Simulation summary

## cleavage of the Zr–O bond by aqueous HF2⁻ in the Zr(OH)3-OZr(OH)3 cluster model of ZrO2, 3 additional explicit water molecules, 1 M etchant, pathway in which the metal first binds the incoming group
PBE0-D3(BJ)/SMD//B3LYP-D4 results
remark: this method missed its lab check; the change with temperature is unreliable; the metal has fewer neighbors than in many solids, so may react far more easily than its film; the metal may hold too few waters; ωB97M-V's barriers on metals are below measured ones; forms with a further bridge, which can be much lower, were left out
log10 of the Eyring rate per bond in s⁻¹ (80 °C, 1 mol/L of etchant): 5.7

## the aqueous cleavage of the Ge-Ge bond of Ge(GeH3)(OH)2-GeH3 (a cluster model of germanium) by F⁻, no further explicit waters, etchant at 1 mol/L, associative path
r2SCAN-D4/SMD//B3LYP-D4 results
remark: this method missed its lab check; the change with temperature is unreliable; with so few waters the barrier may be far off; ωB97M-V's barriers for Ge and SiGe are far above those from measured etch rates
log10 of the Eyring rate per bond in s⁻¹ (80 °C, 1 mol/L of etchant): 4.4

## aqueous cleavage of the Ge-Ge bond of GeH3-GeH3 (a cluster model of germanium) by F⁻ with NH4⁺, direct mechanism with no adduct intermediate, 3 additional explicit waters, preformed etchant complex at 1 mol/L
r2SCAN-D4/SMD//B3LYP-D4 results
remark: this method missed its lab check; the change with temperature is unreliable; ωB97M-V's barriers for Ge and SiGe are far above those from measured etch rates
log10 of the Eyring rate per bond in s⁻¹ (80 °C, 1 mol/L of preassociated etchant): -9.6

## the aqueous cleavage of the Ti-O bond of Ti(OH)3-OTi(OH)3 (a cluster model of TiO2) by HO2⁻ (keeping its O-O bond), 3 further explicit waters, etchant at 1 mol/L, a path on which the metal first binds the new group
r2SCAN-D4/SMD//B3LYP-D4 results
remark: this method missed its lab check; the change with temperature is unreliable; the metal has fewer neighbors than in many solids, so may react far more easily than its film; the metal may hold too few waters; ωB97M-V's barriers on metals are below measured ones; forms with a further bridge, which can be much lower, were left out
log10 of the Eyring rate per bond in s⁻¹ (80 °C, 1 mol/L of etchant): 6.4

## In–N oxidation by Br2(aq) in InN modeled as the InCl2(H2O)-NH2 cluster, 1 M etchant, +3 explicit H2O, multi-step oxidation
LC-ωPBE-D3(BJ)/SMD//B3LYP-D4 results
remark: this method missed its lab check; the change with temperature is unreliable; rough, as its top isn't a saddle; the metal has fewer neighbors than in many solids, so may react far more easily than its film; the metal may hold too few waters; ωB97M-V's barriers on metals are below measured ones
log10 of the Eyring rate per bond in s⁻¹ (80 °C, 1 mol/L of etchant): 0.5

## aqueous cleavage of the Si-O bond of Si(CH3)2-O in the ring Si(CH3)2O(SiH2O)3 (a cluster model of a low-k organosilicate) by water, 3 additional explicit water molecules, pure water, direct pathway without an adduct
LC-ωPBE-D3(BJ)/SMD//B3LYP-D4 results
remark: this method missed its lab check; the change with temperature is unreliable
log10 of the Eyring rate per bond in s⁻¹ (80 °C, in pure water): -7.8
log10 of the Eyring rate per bond in s⁻¹ (160 °C, in pure water): -5.8

## the aqueous cleavage of the Si-N bond of Si(NH2)3-NH2 (a cluster model of silicon nitride) by H3PO4, 4 further explicit waters, etchant at 1 mol/L, associative path
r2SCAN-D4/SMD//B3LYP-D4 results
remark: this method missed its lab check; the change with temperature is unreliable; ωB97M-V's Si-N barriers are far below those from measured etch rates
log10 of the Eyring rate per bond in s⁻¹ (80 °C, 1 mol/L of etchant): 5.3
log10 of the Eyring rate per bond in s⁻¹ (160 °C, 1 mol/L of etchant): 6.6

## the aqueous cleavage of the Si-N bond of Si(OH)3-NH2 (a cluster model of silicon nitride) by HF, 6 further explicit waters, etchant at 1 mol/L, associative path
PBE0-D3(BJ)/SMD//B3LYP-D4 results
remark: this method missed its lab check; the change with temperature is unreliable; ωB97M-V's Si-N barriers are far below those from measured etch rates
log10 of the Eyring rate per bond in s⁻¹ (80 °C, 1 mol/L of etchant): 7.4

## hydrolysis of the Si–N bond in the silicon nitride cluster model SiF3-N(SiH3)2 by water in aqueous solution, associative pathway in pure water, 4 extra explicit H2O
r2SCAN-D4/SMD//B3LYP-D4 results
remark: this method missed its lab check; the change with temperature is unreliable; ωB97M-V's Si-N barriers are far below those from measured etch rates
log10 of the Eyring rate per bond in s⁻¹ (80 °C, in pure water): 6.9
log10 of the Eyring rate per bond in s⁻¹ (160 °C, in pure water): 6.4

## Hf–N bond cleavage in Hf(OH)3-NHHf(OH)3 (a cluster model of the oxidized hafnium nitride surface) by F⁻ in aqueous solution, 3 additional explicit water molecules, 1 M etchant, pathway in which the metal first binds the incoming group
LC-ωPBE-D3(BJ)/SMD//B3LYP-D4 results
remark: this method missed its lab check; the change with temperature is unreliable; the metal has fewer neighbors than in many solids, so may react far more easily than its film; the metal may hold too few waters; ωB97M-V's barriers on metals are below measured ones; forms with a further bridge, which can be much lower, were left out
log10 of the Eyring rate per bond in s⁻¹ (80 °C, 1 mol/L of etchant): 3.1

## H2PO4⁻-induced Si–O bond scission in Si(CH3)2(OH)–OSi(OH)3 (low-k OSG cluster model) in aqueous solution, 3 extra explicit H2O, [etchant] = 1 M, associative pathway
PBE0-D3(BJ)/SMD//B3LYP-D4 results
remark: this method missed its lab check; the change with temperature is unreliable; a lower path may exist
log10 of the Eyring rate per bond in s⁻¹ (80 °C, 1 mol/L of etchant): -3.0
log10 of the Eyring rate per bond in s⁻¹ (160 °C, 1 mol/L of etchant): -1.2

## reaction of Si(SiH3)F2-H with H3O⁺ in water that cleaves the Si-H bond by acid hydrolysis (cluster model of silicon), 3 extra explicit H2O, [etchant] = 1 M, associative pathway
DLPNO-CCSD(T)/CBS//B3LYP-D4 plus ωB97M-V/SMD solvation results
remark: this method missed its lab check; the change with temperature is unreliable; probably too high, as the hydronium must stay beside the bond
log10 of the Eyring rate per bond in s⁻¹ (80 °C, 1 mol/L of etchant): -5.6
log10 of the Eyring rate per bond in s⁻¹ (160 °C, 1 mol/L of etchant): -4.1

## Si-H bond cleavage of cluster SiH(GeH3)2-H (SiGe model) by H2O(aq) helped by H3PO4, 3 additional explicit water molecules, 1 M etchant, direct pathway without adduct formation
r2SCAN-D4/SMD//B3LYP-D4 results
remark: this method missed its lab check; the change with temperature is unreliable
log10 of the Eyring rate per bond in s⁻¹ (80 °C, 1 mol/L of etchant): -6.5
log10 of the Eyring rate per bond in s⁻¹ (160 °C, 1 mol/L of etchant): -4.8

## GeH(GeH3)2-GeH3 as a germanium cluster model, Ge-Ge bond oxidized by H2O2(aq) with F⁻(aq), 3 additional explicit water molecules, 1 M preassociated etchant, single-step oxidation
r2SCAN-D4/SMD//B3LYP-D4 results
remark: this method missed its lab check; the change with temperature is unreliable; ωB97M-V's barriers for Ge and SiGe are far above those from measured etch rates
log10 of the Eyring rate per bond in s⁻¹ (80 °C, 1 mol/L of preassociated etchant): -6.8

## Ga–As oxidation by H2O2(aq) in GaAs modeled as the Ga(OH)2(H2O)-AsH2 cluster, 1 M etchant, +3 explicit H2O, multi-step oxidation
LC-ωPBE-D3(BJ)/SMD//B3LYP-D4 results
remark: this method missed its lab check; B3LYP-D4 and ωB97M-V disagree, so the saddle may be misplaced; the metal has fewer neighbors than in many solids, so may react far more easily than its film; the metal may hold too few waters; ωB97M-V's barriers on metals are below measured ones
log10 of the Eyring rate per bond in s⁻¹ (25 °C, 1 mol/L of etchant): -12.4

## aqueous cleavage of the Ti-N bond of Ti(OOH)(OH)2-NHTi(OH)3 (a cluster model of titanium nitride in peroxide) by acid hydrolysis with H3O⁺, 3 more waters included explicitly, 1 mol dm⁻³ etchant, proceeds by hydrolysis
PBE0-D3(BJ)/SMD//B3LYP-D4 results
remark: this method missed its lab check; the change with temperature is unreliable; the metal has fewer neighbors than in many solids, so may react far more easily than its film; the metal may hold too few waters; ωB97M-V's barriers on metals are below measured ones; forms with a further bridge, which can be much lower, were left out
log10 of the Eyring rate per bond in s⁻¹ (80 °C, 1 mol/L of etchant): 9.6
log10 of the Eyring rate per bond in s⁻¹ (160 °C, 1 mol/L of etchant): 9.0

## Ga silicate Ga-O scission by H2O2(aq) (cluster model Ga(OH)2(H2O)-OSi(OH)3, no O-O scission), 3 additional explicit water molecules, 1 M etchant, pathway in which the metal first binds the incoming group
ωB97M-V/C-PCM//B3LYP-D4 results
remark: this method missed its lab check; the change with temperature is unreliable; the metal has fewer neighbors than in many solids, so may react far more easily than its film; the metal may hold too few waters; ωB97M-V's barriers on metals are below measured ones; forms with a further bridge, which can be much lower, were left out
log10 of the Eyring rate per bond in s⁻¹ (80 °C, 1 mol/L of etchant): 6.1

## Si–O scission by 2 HF(aq) in the Si(OH)F2-OSi(OH)3 cluster representing SiO2, associative route in 1 M pre-associated etchant with 3 extra explicit solvent waters
PBE0-D3(BJ)/SMD//B3LYP-D4 results
remark: this method missed its lab check; the change with temperature is unreliable
log10 of the Eyring rate per bond in s⁻¹ (80 °C, 1 mol/L of preassociated etchant): 5.9

## Si–N bond-breaking reaction between H2SO4 and SiF3-NHSiH3 (silicon nitride in the cluster approximation) under aqueous conditions, associative route in 1 M pre-associated etchant with 3 extra explicit solvent waters
ωB97M-V/C-PCM//B3LYP-D4 results
remark: this method missed its lab check; the change with temperature is unreliable; counts from a minimum that may not be reached; rough, as its top isn't a saddle; ωB97M-V's Si-N barriers are far below those from measured etch rates
log10 of the Eyring rate per bond in s⁻¹ (80 °C, 1 mol/L of preassociated etchant): 4.7

## aqueous Si-N acid hydrolysis of SiF3-NHSiH3 (SiN cluster model) with H3O⁺, 1 explicit waters beyond the reactants, c(etchant) = 1 mol/L, associative
DLPNO-CCSD(T)/CBS//B3LYP-D4 plus ωB97M-V/SMD solvation results
remark: this method missed its lab check; the change with temperature is unreliable; with so few waters the barrier may be far off; ωB97M-V's Si-N barriers are far below those from measured etch rates
log10 of the Eyring rate per bond in s⁻¹ (80 °C, 1 mol/L of etchant): 4.2
log10 of the Eyring rate per bond in s⁻¹ (160 °C, 1 mol/L of etchant): 4.7

## HF-mediated Ge–Si bond scission in the SiGe model cluster Ge(SiH3)(OH)2-SiH3 in water, direct path (no adduct), 1 extra explicit water, 1 M etchant
DLPNO-CCSD(T)/CBS//B3LYP-D4 plus ωB97M-V/SMD solvation results
remark: this method missed its lab check; the change with temperature is unreliable; ωB97M-V's barriers for Ge and SiGe are far above those from measured etch rates
log10 of the Eyring rate per bond in s⁻¹ (80 °C, 1 mol/L of etchant): -18.4

## reaction of HF2⁻ with SiF3-SiH2CH3 in water breaking the Si-Si bond (cluster model of carbon-doped Si), 3 extra explicit H2O, [etchant] = 1 M, associative pathway
PBE0-D3(BJ)/SMD//B3LYP-D4 results
remark: this method missed its lab check; the change with temperature is unreliable
log10 of the Eyring rate per bond in s⁻¹ (80 °C, 1 mol/L of etchant): -0.8

## aqueous H2O2 + F⁻ oxidation of the Si–C bond of Si(OSiH3)(OH)2–CH3, a cluster model of low-κ OSG, multi-step oxidation pathway, 3 extra explicit waters, 1 mol L⁻¹ pre-associated etchant
PBE0-D3(BJ)/SMD//B3LYP-D4 results
remark: this method missed its lab check; the change with temperature is unreliable
log10 of the Eyring rate per bond in s⁻¹ (80 °C, 1 mol/L of preassociated etchant): -9.6

## the aqueous cleavage of the In-N bond of In(OH)F(H2O)-NHIn(OH)2(H2O) (a cluster model of InN) by HF with H3O⁺, 3 further explicit waters, etchant at 1 mol/L, its parts already together, a path on which the metal first binds the new group
r2SCAN-D4/SMD//B3LYP-D4 results
remark: this method missed its lab check; the change with temperature is unreliable; the metal has fewer neighbors than in many solids, so may react far more easily than its film; the metal may hold too few waters; ωB97M-V's barriers on metals are below measured ones; forms with a further bridge, which can be much lower, were left out
log10 of the Eyring rate per bond in s⁻¹ (80 °C, 1 mol/L of preassociated etchant): 2.2

## aqueous cleavage of the Si-O bond of Si(CH3)2-O in the ring Si(CH3)2O(SiH2O) (a cluster model of a low-k organosilicate) by water, associative pathway in pure water, 3 extra explicit H2O
r2SCAN-D4/SMD//B3LYP-D4 results
remark: this method missed its lab check; the change with temperature is unreliable
log10 of the Eyring rate per bond in s⁻¹ (80 °C, in pure water): 4.7
log10 of the Eyring rate per bond in s⁻¹ (160 °C, in pure water): 4.7

## wet-etch reaction in which aqueous HF2⁻ breaks the Si-Si bond of silicon modeled as a SiH2(SiH3)-SiH3 cluster, 4 extra explicit H2O, [etchant] = 1 M, associative pathway
ωB97M-V/C-PCM//B3LYP-D4 results
remark: this method missed its lab check; the change with temperature is unreliable
log10 of the Eyring rate per bond in s⁻¹ (80 °C, 1 mol/L of etchant): -4.6

## the aqueous oxidation of the Si-H bond of Si(SiH3)3-H (a cluster model of silicon) by H2O2 with HF, 3 further explicit waters, etchant at 1 mol/L, its parts already together, one-step oxidation
PBE0-D3(BJ)/SMD//B3LYP-D4 results
remark: this method missed its lab check; the change with temperature is unreliable
log10 of the Eyring rate per bond in s⁻¹ (80 °C, 1 mol/L of preassociated etchant): -7.9

## HF-mediated Sc–N bond scission in the ScN model cluster ScF2(H2O)-NHSc(OH)2(H2O) in water, 3 additional explicit water molecules, 1 M etchant, pathway in which the metal first binds the incoming group
ωB97M-V/C-PCM//B3LYP-D4 results
remark: this method missed its lab check; the change with temperature is unreliable; the metal has fewer neighbors than in many solids, so may react far more easily than its film; the metal may hold too few waters; ωB97M-V's barriers on metals are below measured ones; forms with a further bridge, which can be much lower, were left out
log10 of the Eyring rate per bond in s⁻¹ (80 °C, 1 mol/L of etchant): 4.1

## aqueous cleavage of the Si-O bond of Si(OH)3-OC(O)CH3 (a cluster model of deposited SiO2) by F⁻, 3 extra explicit H2O, [etchant] = 1 M, associative pathway
DLPNO-CCSD(T)/CBS//B3LYP-D4 plus ωB97M-V/SMD solvation results
remark: this method missed its lab check; the change with temperature is unreliable
log10 of the Eyring rate per bond in s⁻¹ (80 °C, 1 mol/L of etchant): 6.5